Simulation summary

## Ni-In-Sn compound Ni₃In₄Sn (space group P4mm, tetragonal), +0.75% uniaxial strain along [110]
r2SCAN results
remark: doubtful
DOS within ~0.2 eV of E_F: 0.464 states/eV per atom

## Pd-Ni-Bi compound Pd₆NiBi (space group P4/mmm, tetragonal)
HSE06 results
DOS within ~0.2 eV of E_F: 0.404 states/eV per atom
spin polarization P close to the Fermi level: -28.45 %
maximum atom-resolved spin moment: 1.536 Bohr magnetons

## orthorhombic nickel germanide, -1% uniaxial strain along [001]
r2SCAN results
DOS within ~0.2 eV of E_F: 0.260 states/eV per atom
energy relative to the unstrained structure: 0.574 meV per atom
longitudinal stress in uniaxial tension (+) or compression (−): -1.381 GPa

## V-In compound V₅In₄ (space group I4/mmm, tetragonal)
r2SCAN results
DOS within ~0.2 eV of E_F: 0.555 states/eV per atom

## ZrNb2Mn (space group P4/mmm), +1.5% uniaxial strain along [110]
PBEsol results
DOS within ~0.2 eV of E_F: 0.963 states/eV per atom
mean Fermi speed: 3.657 10⁵ m/s
energy relative to the unstrained structure: 0.273 meV per atom
longitudinal stress in uniaxial tension (+) or compression (−): 0.600 GPa

## Y-Cu-Zn-Ga compound Y₂CuZn₄Ga₃ (space group P4̄m2, tetragonal)
MGGAC results
DOS within ~0.2 eV of E_F: 0.312 states/eV per atom

## Ru3Ni (space group P4/mmm)
LDA+SOC results
DOS within ~0.2 eV of E_F: 1.332 states/eV per atom

## Co-Ni-Pd compound CoNiPd₄ (space group Amm2, orthorhombic)
vdW-DF2 results
DOS within ~0.2 eV of E_F: 1.513 states/eV per atom
spin polarization P close to the Fermi level: -76.58 %
maximum atom-resolved spin moment: 2.073 Bohr magnetons

## ordered Mg₀.₅Cd₀.₅CoO₂ (space group Cmmm, orthorhombic)
LDA results
DOS within ~0.2 eV of E_F: 1.232 states/eV per atom
spin polarization P close to the Fermi level: -73.96 %
maximum atom-resolved spin moment: 2.381 Bohr magnetons

## ordered Nb₃Al₀.₅Ga₀.₅C (space group Amm2, orthorhombic), +3% biaxial strain in the (010) plane, other dimensions held
r2SCAN results
remark: doubtful: the average over energy may be far from the value at the Fermi level itself, and can even change the other way
DOS within ~0.2 eV of E_F: 0.450 states/eV per atom

## Ag-Cu-Co-Sn compound AgCu₄CoSn₂ (space group Pmm2, orthorhombic), -1% biaxial strain in the (010) plane
optPBE-vdW results
remark: doubtful
DOS within ~0.2 eV of E_F: 0.599 states/eV per atom
spin polarization P close to the Fermi level: -33.88 %
maximum atom-resolved spin moment: 0.790 Bohr magnetons
energy relative to the unstrained structure: 1.456 meV per atom

## Cr-Co-Pt compound CrCoPt₂ (space group P4/mmm, tetragonal), +3% biaxial strain in the (001) plane
MGGAC results
DOS within ~0.2 eV of E_F: 1.079 states/eV per atom
mean Fermi speed: 2.845 10⁵ m/s
spin polarization P close to the Fermi level: -23.82 %
maximum atom-resolved spin moment: 3.122 Bohr magnetons

## cesium rubidium rhodium oxide Cs₂RbRhO₆ (space group Fm3̄m, cubic), +2% biaxial strain in the (001) plane
SCAN results
remark: doubtful: the average over energy may be far from the value at the Fermi level itself, and can even change the other way
DOS within ~0.2 eV of E_F: 1.389 states/eV per atom

## Ca-Pd-Ag compound CaPdAg (space group Imma, orthorhombic)
HISS results
DOS within ~0.2 eV of E_F: 0.265 states/eV per atom

## Al₂C₂Mo₅N (space group R3̄m, rhombohedral)
MS2 results
DOS within ~0.2 eV of E_F: 0.828 states/eV per atom

## V-Sn compound V₇Sn (space group I4/mmm, tetragonal)
r2SCAN results
DOS within ~0.2 eV of E_F: 1.168 states/eV per atom
Hill shear modulus: 61.41 GPa
Young's modulus (Voigt–Reuss–Hill average): 165.6 GPa
C11: 270.9 GPa
C12: 130.1 GPa
C13: 141.4 GPa

## Mg-Co-Ga compound Mg₂Co₂Ga₃ (space group C2/m, monoclinic)
MVS results
DOS within ~0.2 eV of E_F: 0.548 states/eV per atom

## Au-Sn-Bi compound Au₂SnBi (space group P6̄m2, hexagonal)
PBEsol results
remark: doubtful: the average over energy may be far from the value at the Fermi level itself, and can even change the other way
DOS within ~0.2 eV of E_F: 0.403 states/eV per atom

## Zr-V-Ir compound Zr₃V₃Ir₂ (space group Pmm2, orthorhombic)
HSE06 results
DOS within ~0.2 eV of E_F: 0.728 states/eV per atom

## LuNi₂ Laves phase (space group Fd3̄m, cubic)
PBEsol results
remark: doubtful
DOS within ~0.2 eV of E_F: 0.627 states/eV per atom
C11: 208.9 GPa
C12: 115.8 GPa
C44: 76.36 GPa

## V-Cu-Ga compound VCuGa₂ (space group P4/mmm, tetragonal)
optB88-vdW results
DOS within ~0.2 eV of E_F: 0.363 states/eV per atom
mean Fermi speed: 4.138 10⁵ m/s
Hill shear modulus: 69.63 GPa
Young's modulus (Voigt–Reuss–Hill average): 177.9 GPa
C11: 209.6 GPa
C12: 87.86 GPa

## Sn3Ge5 (space group R3m)
r2SCAN results
DOS within ~0.2 eV of E_F: 0.089 states/eV per atom

## WPt7 (space group Fm-3m)
PBEsol+SOC results
remark: doubtful
DOS within ~0.2 eV of E_F: 1.214 states/eV per atom

## Fe-Co-Ni compound Fe₂CoNi₅ (space group Pmmm, orthorhombic), +2.4% uniaxial strain along [001], other dimensions held
PBEsol results
DOS within ~0.2 eV of E_F: 0.692 states/eV per atom
spin polarization P close to the Fermi level: -55.60 %
maximum atom-resolved spin moment: 2.794 Bohr magnetons
energy relative to the unstrained structure: 5.330 meV per atom
longitudinal stress in uniaxial tension (+) or compression (−): 6.822 GPa

## ditantalum boride (Ta₂B) (space group I4/mcm, tetragonal)
rSCAN results
DOS within ~0.2 eV of E_F: 0.439 states/eV per atom

## AsCu₃Te₄ (space group I4̄2m, tetragonal), +3% shear strain between [110] and [001]
BEEF-vdW results
DOS within ~0.2 eV of E_F: 0.382 states/eV per atom

## Au-Ag-Cu-Zn compound Au₂AgCu₂Zn₂ (space group C2/m, monoclinic)
r2SCAN results
DOS within ~0.2 eV of E_F: 0.272 states/eV per atom

## Ag2Cu5 (space group I4/mmm), started as I4/mmm
r2SCAN results
DOS within ~0.2 eV of E_F: 0.283 states/eV per atom

## praseodymium cobalt carbide PrCoC₂ (space group Cc, monoclinic)
rMS-RPBEl results
DOS within ~0.2 eV of E_F: 0.723 states/eV per atom
spin polarization P close to the Fermi level: 78.33 %
maximum atom-resolved spin moment: 1.909 Bohr magnetons

## Fe-Al compound Fe₂Al₃ (space group I4/mmm, tetragonal)
rev-vdW-DF2 results
remark: doubtful
DOS within ~0.2 eV of E_F: 0.955 states/eV per atom

## Mg-Pt-Rh compound Mg₄PtRh (space group Cmmm, orthorhombic)
vdW-DF3-opt2 results
DOS within ~0.2 eV of E_F: 0.335 states/eV per atom

## Zr-Cu-Zn compound Zr₆CuZn (space group Pm3̄, cubic)
PBEsol results
DOS within ~0.2 eV of E_F: 1.074 states/eV per atom